First-principles data

Crystal	Case	Functional	Remark	Stretched Cu-Cl bond length in the TS geometry (bond breaking) [Å]	net Bader charge of the adsorbate at the transition state [e]	ZPE correction to Ea,fwd [eV]
reaction CuCl* → Cu* + Cl* on Al-terminated θ-CuAl2(001) precovered with 2.7 Al per nm²	supercell area of 1.46 nm²	rev-vdW-DF2	the saddle has no imaginary mode on a rigid slab	3.19	-2.30	0.00